At the r2SCAN level, an O atom (bonded to 1 In, 1 Ga and 1 Zn; 3.97 Å from the defect) at interstitial H (charge +1; as a hydroxyl; nearest metals Zn at 2.5 Å, In at 2.5 Å, Ga at 2.7 Å, In at 2.7 Å and In at 2.9 Å) in a-In–Ga–Zn–O with cation ratio In:Ga:Zn = 2:1:1 (remark: such values missed their lab check; a learned potential made the glass; includes a lasting rearrangement of the glass) shows a ¹⁷O quadrupolar coupling constant C_Q of 2.93 MHz and an electric field gradient asymmetry parameter of 0.59.
According to HSE06, an interstitial Pt atom (Pt(i)) in zincblende cadmium telluride (F-43m) (remark: a lower state may be missing; a further charge may be stable; this method missed its lab check) has a highest stable defect charge state of 1 e and a minimum stable charge q_min of 0.00 e.
According to HSE06 (relaxed in HSE06), O_i defect in amorphous In-Ga-Zn oxide, cation ratio In:Ga:Zn = 3:1:1 (at a site where it rests at charge 0 as a peroxide ion, with O bonded to Zn at 1.99 Å, In at 2.18 Å, and O bonded to In at 2.15 Å, In at 2.24 Å, In at 2.64 Å) (remark: a learned potential made the glass; not checked against measurements, and a related check on crystals missed; the RPA puts such levels lower in energy; one site in one model; includes a lasting rearrangement of the glass) has a (0/-2) charge transition level below the CBM of 0.52 eV.
According to DD-r2SCAN, an Al substitutional on Ti (AlTi) in antiferrodistortive strontium titanate (net spin 2 μB at charge +1 and 1 μB at charge 0) (remark: one charge is never the lowest (negative U); the carrier changes its orbital on the way; depends on the cell's size; may include a distortion of the host itself; from an extrapolated curve; such barriers missed their lab check, and real ones can be far lower) has a classical electron capture barrier at charge +1 from the configuration coordinate diagram of 0.88 eV, a Marcus activation energy for electron capture by the defect in charge state +1 of 0.91 eV, a classical h⁺ capture barrier (CCD curve crossing, q_initial = 0) of 0.06 eV and an Eb (Marcus), hole capture, q = 0 of 0.07 eV.
According to HSE06 on r2SCAN geometries, AlAs:Si (F-43m, [Si] = 1.4×10²¹ cm⁻³, 6.25% of the As sublattice) (periodic array of neutral dopants, at the undoped r2SCAN lattice, no spin-orbit coupling) (remark: not checked against measurements) has a ΔE of the lowest split CBM level (doped minus undoped) of 0.020 eV, a spectral weight of the lowest level of the split conduction band edge of 67 %, a dopant-induced shift of the second-lowest CBM sublevel of 0.124 eV and a spectral weight of the second-lowest sublevel of the split CBM of 33 %.
At the binary-encounter-Bethe (BEB) theory on G0W0 levels//ωB97X-D3(BJ) level, gaseous Si2H3 (name: disilenyl radical) (remark: not checked against measurements) shows an electron-impact TICS at 10 eV of 0.519 Å², an electron-impact TICS at 12 eV of 1.54 Å², an electron-impact TICS at 15 eV of 3.22 Å², an electron-impact TICS at 20 eV of 5.66 Å², an electron-impact TICS at 30 eV of 8.37 Å² and an electron-impact TICS at 50 eV of 9.53 Å².
According to r2SCAN, an added Nb atom in a-W36Si14N50 (relaxed from the largest voids, mean over sites) (remark: not checked against measurements; a learned potential made the glass) has an E_sol vs. bulk Nb of -1.09 eV.
According to HSE06 on r2SCAN geometries, a Zn atom (neighbours O at 1.90, 2.07 and 2.08 Å; H at 1.57 Å; nearest metal In at 3.07 Å; 1.57 Å from the defect) at an O vacancy holding one H (charge -1; as H on metal; the missing O was bonded to 3 In and 1 Zn; nearest metals In at 2.0 Å, In at 2.0 Å, Zn at 2.3 Å, In at 2.7 Å and Zn at 3.2 Å) in a-In–Ga–Zn–O with cation ratio In:Ga:Zn = 4:2:3 (remark: such values missed their lab check; a learned potential made the glass; it may ionize in a larger cell; metals trap two of the electrons, and in HSE06 such forms are almost never as stable as charge +1; the sign means little, as η is near 1) has a ⁶⁷Zn quadrupolar coupling constant C_Q of 32.5 MHz and an electric field gradient asymmetry parameter of 0.95.
At the PBEsol ΔSCF on HSE06 geometries level, an O atom (bonded to 1 H at 0.98 Å, 2 In at 2.11 to 2.26 Å and 1 Zn at 2.18 Å; bonded to the added H; 6.2 Å into the amorphous In3GaZn2O8 from the interface) at an O vacancy with added 2 H (charge +4; 6.8 Å into the amorphous In3GaZn2O8 from the interface) in a stack of Al2O3 on In3GaZn2O8 (both amorphous) (remark: atoms' shifts narrowly missed their lab check; one small model of the interface; includes a wider rearrangement of the stack; an unsure alignment; the passivant doesn't stay bonded at the defect; the defect has rebonded away from its first site) shows a XPS binding-energy shift of O 1s from the same atom's defect-free value of 2.24 eV, an O 1s initial-state shift referenced to the same atom without the defect of 1.70 eV and a final-state component of the O 1s CLS vs. the same atom in the defect-free cell of 0.54 eV.
At the PBEsol level, an As substitutional on Al (AsAl) in wurtzite aluminum nitride (P6_3mc) (charge -1, 1 unpaired electron) (remark: from a small supercell, whose images affect the defect strongly) shows a distance between As and its 2 nearest N neighbours of 1.97 Å, a stretching force constant between arsenic and each of its 2 nearest nitrogen atoms of 8.0 eV/Å², a 3rd shortest As–N interatomic distance of 2.45 Å, an As–N stretching force constant for the 3rd nearest N atom of 2.3 eV/Å², a separation between arsenic and its 4th closest neighboring nitrogen atom of 2.51 Å and a spring constant along the line from arsenic to the 4th closest nitrogen atom of 0.8 eV/Å².
According to r2SCAN, an Al substitutional on Zn neighboring a N substitutional on Se (AlZn–NSe) in zincblende zinc selenide (charge 0, C3v symmetry, local vibrational mode: the 3rd highest of 4) has a fraction of the mode's kinetic energy localized on the defect's Al atom of 0.57, a fraction of the mode's kinetic energy localized on the defect's N atom of 0.17, a maximum kinetic energy distribution (KED) fraction among the 3 zinc atoms 2.03 Å from the defect's nitrogen of 0.06, a fraction of the mode's kinetic energy on a Zn atom 2.03 Å from the defect's N atom (2nd largest fraction among 3 such atoms) of 0.06, a squared amplitude of the normalised mass-weighted eigenvector on a Zn atom 2.03 Å from the defect N, 3rd largest of 3 such values of 0.06 and a maximum kinetic energy distribution (KED) fraction among the 3 selenium atoms 2.49 Å from the defect's aluminum of 0.03.
At the G0W0@ωB97X-D3(BJ)//ωB97X-D3(BJ) level, gaseous Ir(acac)(C2H4) (name: (acetylacetonato)(ethylene)iridium) (remark: not checked against measurements) shows an IE of occupied level 19, numbered from the top with degenerate levels merged of 15.4 eV, an IE of occupied level 20, numbered from the top with degenerate levels merged of 16.4 eV, an IE of occupied level 21, numbered from the top with degenerate levels merged of 16.9 eV, an IE of occupied level 22, numbered from the top with degenerate levels merged of 18.1 eV, an IE of occupied level 23, numbered from the top with degenerate levels merged of 18.9 eV and an IE of occupied level 24, numbered from the top with degenerate levels merged of 19.6 eV.
According to RPBE-D3//r2SCAN+rVV10, CO adsorbed on Ge(100)-(2×1), with one SH and one H on each dimer, and every SH on the same side of the row (coverage 0.78 per nm², intact) (remark: not checked against measurements) has an Ead (negative values indicate attraction to the surface) of -0.12 eV.
At the RPBE//r2SCAN+rVV10 level, the etch step (*N)2(*NH)SiF + HF(g) → (*N)2SiF2···*NH2 (HF adding across the Si-N back bond (to *NH); biaxially strained by -4%) on β-Si3N4(0001) with 6.0 NH2 and 6.0 NH per nm² (1.38 nm² cell) (remark: r2SCAN+rVV10 missed its lab check on barriers; a lower path may exist) shows a ΔE‡ relative to the adsorbed reactants of 1.98 eV.
At the r2SCAN on HSE06 geometries level, a Pt substitutional on Ti (PtTi) in rutile titanium dioxide (P4_2/mnm) (charge +2, spin 1, about C1 symmetry, nucleus: O with 3 Ti at 1.91 to 2.00 Å, 2.76 Å from the atom with the most spin) shows a ¹⁷O nuclear quadrupole coupling e²Qq/h of 1.45 MHz and a site spin magnetisation (Voronoi-cell integration) of 0.026 electrons.
According to PBEsol on r2SCAN+rVV10 geometries, a shorted capacitor of polar (Pca21) Hf0.5Zr0.5O2 (001) between RuAl(110) electrodes (8 cation planes thick, ordered alloy, CsCl-type RuAl strained to fit the film, abrupt single-domain model, polarization counted from cubic fluorite, with 1/2 H added for each outermost cation at its top interface, polarized away from the top interface) (remark: not checked against measurements) has an out-of-plane electric field Ez inside the film (negative if antiparallel to P) of 1.0 MV/cm.
At the rev-vdW-DF2 level, the band of the symmetric B-F stretch of F bonded to B (one mode per cell) at the reacting site before the step F* + BF2* → BF3 (earlier: BF3 dissociates at its bond to F) on adsorbate-free Rh(111) (1.0 nm² cell) (remark: such values missed their lab check in r2SCAN+rVV10) shows a harmonic wavenumber of 1007 cm^-1.
At the r2SCAN level, AlN:Ca,Ti (8.33 and 8.33 cat%, respectively), layered hexagonal structure with the layers fixed flat (clamped to the wurtzite phase's (0001) plane at +1% biaxial strain, one quasi-random Al40Ca4Ti4N48 cell) (remark: not checked against measurements) shows an a-axis length of 3.216 Å and a cell length c of 4.435 Å.
According to r2SCAN, antisite C on the Si sublattice neighboring antisite C on the Si sublattice (CSi–CSi) in 3C-silicon carbide (F-43m) (in its lowest form at each charge) (remark: the pair may not be bound; not checked against measurements) has a P_min (q = 0), lowest principal value of the elastic dipole tensor Pij (P > 0 for expansion) of -27.6 eV, an intermediate eigenvalue of the elastic dipole tensor in charge state 0 (positive for lattice expansion) of -27.4 eV and a largest principal value of the elastic dipole tensor in charge state 0 (positive for lattice expansion) of -26.1 eV.
At the DD-r2SCAN level, a Nb substitutional on Ga (NbGa) in hexagonal gallium nitride (in its lowest form at each charge) (remark: not checked against measurements) shows a (+1/0) charge transition level above the VBM of 3.20 eV, a pressure coefficient of the (+1/0) transition level relative to the valence band maximum of 6 meV/GPa and a linear pressure coefficient of E_CBM − ε(+1/0) of 32 meV/GPa.
At the collision theory for hard spheres 5 Å across level, the gas-phase oxidative addition RhCl(PF3) + SiHCl3 → RhH(SiCl3)Cl(PF3) (remark: not checked against measurements; no saddle was found, and the real rate may be far lower; needs a change of spin, so may be far slower; another path, which needs no crossing of spins, may set the rate; may be far slower at low pressure) shows a log₁₀ k∞ at 100 °C (upper limit, singlet PES, k∞ in cm³ molec⁻¹ s⁻¹) of -9.6, a log₁₀ k∞ at 200 °C (upper limit, singlet PES, k∞ in cm³ molec⁻¹ s⁻¹) of -9.6, a log₁₀ k∞ at 300 °C (upper limit, singlet PES, k∞ in cm³ molec⁻¹ s⁻¹) of -9.5 and a log₁₀ k∞ at 400 °C (upper limit, singlet PES, k∞ in cm³ molec⁻¹ s⁻¹) of -9.5.
At the r2SCAN on HSE06 geometries level, a Ti substitutional on Hf neighboring the O self-interstitial (Ti(Hf)–O(i)) in m-hafnium oxide (charge +1, spin 1/2, about C1 symmetry, nucleus: O with 3 Hf at 2.04 to 2.13 Å and 1 O at 2.33 Å, 2.33 Å from the atom with the most spin) (remark: in a test radical the isotropic part was over 25% off the all-electron value) shows a ¹⁷O isotropic hyperfine coupling constant of -24.3 MHz and a ¹⁷O anisotropic HFCC A_aniso (A∥ = A_iso + 2A_aniso) of -16.2 MHz.
At the PW6B95-D3(BJ)//ωB97X-D3(BJ) level, the ligand redistribution MoO2(C2H5)Br(g) + Zn(C2H5)2(g) → MoO2(C2H5)2(g) + Zn(C2H5)Br(g) (remark: not checked against measurements) shows an enthalpy of reaction at 298 K of -38.1 kJ/mol.
At the rev-vdW-DF2 level, Ir(acac)(CO)2 adsorbed on Ir(111) precovered with 3.7 NH per nm² (1.61 nm² cell, acac: acetylacetonate) (remark: the layer has a lower arrangement that the search missed; the search may have missed a lower arrangement of the layer) shows a length of the Ir–C bond in the adsorbed state of 2.04 Å.
According to r2SCAN, WC (P-6m2) (WC-type structure, under a constant hydrostatic tension of 2 GPa, in shear on (0001) along [1-100], other stresses relaxed, stress and strain counted from the hydrostatic state) has a true shear stress τ at γ = 15.5% of 35.7 GPa, a true shear stress τ at γ = 17.5% of 34.8 GPa and a true shear stress τ at γ = 21% of 31.3 GPa.
According to PW6B95-D3(BJ)//ωB97X-D3(BJ), the gas-phase ligand exchange Ru(CH3)Cp(CO)2 + Zn(C2H5)2 → Ru(C2H5)Cp(CO)2 + Zn(C2H5)(CH3) (remark: not checked against measurements) has an enthalpy of reaction at 298 K of -16.2 kJ/mol.
According to PBEsol ΔSCF on r2SCAN geometries, a Ga substitutional on Zr neighboring a Ge substitutional on Zr (GaZr–GeZr) in monoclinic zirconia (charge -3, atom: Ga with 6 O at 1.93 to 2.31 Å, part of the defect) (remark: such values missed their lab check, which had only other elements) has a Ga 2p core-level binding energy shift relative to substitutional Ga on the Zr site in charge state -1 of -0.43 eV.
At the HISS level, C on Si's site near the interface of nitrided SiO2 on 4H-SiC(11-20) (2.3 Å into the 4H-SiC from interface 1, at a site bonded to 3 C + 1 N) (remark: one site in one model; one charge is only metastable; the same calculation in HSE06 missed its lab check) shows a (0/-1) charge transition level above the VBM of 4H-SiC of 3.80 eV, a (0/-2) charge transition level above the VBM of 4H-SiC of 3.83 eV and a (-1/-2) charge transition level above the VBM of 4H-SiC of 3.86 eV.
According to r2SCAN ΔSCF on r2SCAN+rVV10 geometries, a C atom (in a molecule with no bond to the surface; bonded to H and 2 C; one of 5 alike) of intact adsorbed PhSH on hydroxylated α-Al2O3(0001), with 15.3 bridging OH per nm² (coverage 0.73 per nm²) (remark: not checked against measurements) has a core-level C 1s binding-energy shift (relative to C bonded to H and 2 C in gaseous PhSH, a mean over 5 such atoms) of -0.87 eV, an initial-state part of the C 1s shift (relative to C bonded to H and 2 C in gaseous PhSH, a mean over 5 such atoms) of -0.04 eV and a final-state (screening) part of the C 1s shift (relative to C bonded to H and 2 C in gaseous PhSH, a mean over 5 such atoms) of -0.83 eV.
At the HSE06 level, a Na substitutional on Dy (NaDy) in C-type dysprosium oxide (on the 8a site with 6 O neighbours at a mean 2.28 Å) shows a shortest Na–O separation, defect charge -2 of 2.42 Å and a sodium displacement from the lattice site in the -2 charge state of 0.02 Å.
According to rev-vdW-DF2, a 6-atom W cluster on α-cristobalite SiO2(101) with 2.4 OSiMe3 and 2.4 OH per nm² (lowest form found, unreacted with the surface) (remark: the same calculation in r2SCAN+rVV10 missed its lab check; may include a change of the surface itself; an atom lies within the surface; includes the cost of raising sunken adatoms to the surface; rests on an intact structure that is metastable against reacting with the surface; the program warned about an electronic state) has a cluster binding energy per atom vs. separated adatoms on the surface (positive = bound) of 4.76 eV and a reaction energy for cluster(N) → cluster(N−1) + isolated adatom, all adsorbed of 6.16 eV.
According to r2SCAN, an O atom (bonded to 2 In and 1 Ga; 3.13 Å from the defect) at an O vacancy holding two H (charge +2; as one H on metal and a hydroxyl; the missing O was bonded to 3 Ga; nearest metals Ga at 2.0 Å, Ga at 2.1 Å, Ga at 2.3 Å, Ga at 2.8 Å and Ga at 3.1 Å) in In-Ga-O in the amorphous phase (In:Ga at. ratio 1:2) (remark: such values missed their lab check; a learned potential made the glass) has a ¹⁷O quadrupolar coupling constant C_Q of 5.53 MHz and an electric field gradient asymmetry parameter of 0.36.